## a-HfO2 (6.7 OH/nm²), C atom (in CH3O3S; bonded to 3 H and S) of reacted MeSO3H (split into CH3O3S (on Hf) and H (on O)), coverage 0.84 per nm²
r²SCAN ΔSCF on r²SCAN+rVV10 geometries results
remark: not checked against measurements; one small patch, and a learned potential made the glass; other products may be lower
ΔBE(C 1s) vs. C bonded to 3 H and S in CH3SO3H(g): -1.74 eV
initial-state part of the C 1s shift (relative to C bonded to 3 H and S in gaseous MeSO3H): -0.57 eV
final-state (screening) part of the C 1s shift (relative to C bonded to 3 H and S in gaseous MeSO3H): -1.17 eV

## a-SiO2 (4.1 OH/nm²), reaction O-[C3H9Si]* + MoF6 → O-MoF5* + [C3H9Si]F at a full inhibitor layer of (dimethylamino)trimethylsilane (bound by SiMe3(NMe2) + H* → SiC3H9* + C2H7N; 2.8 per nm²), 1.45 nm² cell
r²SCAN+rVV10 results
remark: one patch of a glass that a learned potential made; the slab has a lower form
net Bader charge of the reacting O atom at the TS: -1.41 e
net Bader charge of the reacting Si atom at the TS: 2.95 e
net Bader charge of the reacting Mo atom at the TS: 3.16 e
net Bader charge of the reacting F atom at the TS: -0.73 e

## non-crystalline In–Ga–Zn oxide with [In]:[Ga]:[Zn] = 4:1:1, In atom (bonded to 5 O at 2.01 to 2.24 Å), defect-free, quenched sample 3
HSE06 on r²SCAN geometries results
remark: such values missed their lab check, which had only other elements; a learned potential made the glass
¹¹⁵In quadrupole coupling C_Q (eQV_zz/h): -411 MHz

## amorphous In-Ga-Zn oxide (In:Ga:Zn = 1:3:6), O atom (bonded to 2 In, 1 Ga and 1 Zn at 1.95 to 2.27 Å), defect-free, quenched sample 2
HSE06 on r²SCAN geometries results
remark: such values missed their lab check; a learned potential made the glass
¹⁷O quadrupole coupling constant (C_Q): 2.36 MHz

## amorphous InGaZnO4 of low density (5.53 g/cm³), O atom (bonded to 2 In and 1 Ga at 1.83 to 2.13 Å), defect-free, quenched sample 2
r²SCAN with semicore states results
remark: such values missed their lab check; a learned potential made the glass
¹⁷O quadrupole coupling constant (C_Q): 4.37 MHz

## gas-phase reaction SiBr2 → SiBr + Br
a collision-limit estimate on PBE0-D3(BJ) with Lindemann falloff results
remark: not checked against measurements
log10 of the upper-bound rate coefficient in s⁻¹ (300 °C, 100 Pa N2 buffer gas): -22.6

## clean (0001) surface of ruthenium, reaction C5H9O2* → C5H9O* + O* at a full inhibitor layer of pivalic acid (bound by tBuCOOH → C5H9O2* + ½ H2; 3.8 per nm²), 1.57 nm² cell
RPBE//r²SCAN+rVV10 results
remark: r2SCAN+rVV10 missed its lab check on layers' densities and losses; the products may lie far above their lowest places
reaction energy ΔE, products in the adsorbed state: 0.78 eV

## ZnF2_ads on molybdenum (110)
detailed balance with unit sticking on rev-vdW-DF2 results
remark: this method missed its lab check on binding energies; an adsorbate has partly split; some starts fell apart, so it may be short-lived
log10 of the desorption rate constant in s⁻¹ at 200 °C: -13.0
log10 of the desorption rate constant in s⁻¹ at 300 °C: -8.1
log10 of the desorption rate constant in s⁻¹ at 400 °C: -4.7

## SiO2 on the basal planes of 4H-SiC, O atom (bonded to 2 Si at 1.67 to 1.68 Å with an angle of 120°; 5.9 Å from the defect's centre; 1.0 Å into the amorphous SiO2 from the interface at the Si face (0001) of 4H-SiC) at interstitial H (charge -1; 4.7 Å into the amorphous SiO2 from the interface at the C face (000-1) of 4H-SiC) in a stack
PBEsol ΔSCF on HSE06 geometries results
remark: atoms' shifts narrowly missed their lab check; one small model of the interface
ΔEB(O 1s) referenced to the average line position inside the a-SiO2 layer without the defect: -0.96 eV
initial-state contribution to the O 1s core-level shift relative to the mean line position inside defect-free amorphous SiO2: -0.17 eV
final-state shift ΔEFS(O 1s) vs. the mean line inside a-SiO2 without the defect: -0.79 eV

## gaseous formic acid (HCOOH), O atom (bonded to H and C), isolated molecule
RPBE ΔSCF on r²SCAN+rVV10 geometries results
O 1s CEBE (vs. vacuum, calibrated to one measured line): 540.65 eV
O 1s CLS relative to O coordinated to 2 H in an isolated H2O molecule: 0.75 eV

## adlayer of NH on the Si termination of NbSi2(10-12), 1.53 nm² cell
r²SCAN+rVV10//rev-vdW-DF2 results
remark: not checked against measurements; the surface itself rearranges
integral formation energy per adsorbate at 2.0 nm⁻², NH3(g)/H2(g) references: -1.02 eV
integral formation energy per adsorbate at 3.9 nm⁻², NH3(g)/H2(g) references: -0.90 eV
integral formation energy per adsorbate at 5.9 nm⁻², NH3(g)/H2(g) references: -0.74 eV
integral formation energy per adsorbate at 7.8 nm⁻², NH3(g)/H2(g) references: -0.68 eV
integral formation energy per adsorbate at 9.8 nm⁻², NH3(g)/H2(g) references: -0.65 eV
integral formation energy per adsorbate at 13.7 nm⁻², NH3(g)/H2(g) references: -0.56 eV

## gaseous MgHEt⁺, doublet, cation of: ethylhydridomagnesium
ωB97X-D3(BJ) results
distance from central Mg to ligand H: 1.657 Å
distance from central Mg to ligand C: 2.299 Å
C–Mg–H angle: 175 degrees

## a single Cu adatom on Cu(111) with Ir in a quarter of its top layer
r²SCAN+rVV10 results
remark: the added element's arrangement is assumed
nearest Ir neighbor distance at the minimum-energy binding site: 2.39 Å
Δz from the clean surface's topmost atom, at the most stable binding site: 1.85 Å
atoms-in-molecules (AIM) charge at the lowest-energy site: 0.17 e
absolute Hirshfeld spin moment of the adatom at its most stable site: 0.00 μB

## bare RuAl(110) surface, C atom (bonded to 3 H and N, and to Ru of the surface; one of 4 alike) of intact adsorbed Ta(NMe2)5, coverage 1.00 per nm²
r²SCAN ΔSCF on r²SCAN+rVV10 geometries results
remark: its lab check passed, but had no case like this; at best metastable, as a reacted form is lower
C 1s binding energy (referenced to the Fermi level, calibrated to one measured line): 285.05 eV

## RhCl(CO) + N2H4 → Rh(NH2)2Cl(CO) (gas phase, oxidative addition)
PW6B95-D3(BJ)//ωB97X-D3(BJ) results
remark: the same calculation in ωB97M-V missed its lab check on activation energies; spin-contaminated; a far lower saddle may exist
singlet TS enthalpy relative to isolated reactants (T = 298 K): 65.3 kJ mol⁻¹

## SiBr4 adsorbed on Si-terminated Mo3Si(110)
r²SCAN+rVV10//rev-vdW-DF2 results
remark: the same calculation in rev-vdW-DF2 missed its lab check on binding energies
harmonic free energy of adsorption at 10 Pa and 200 °C: 0.60 eV
harmonic free energy of adsorption at 10 Pa and 300 °C: 0.85 eV
harmonic free energy of adsorption at 10 Pa and 400 °C: 1.09 eV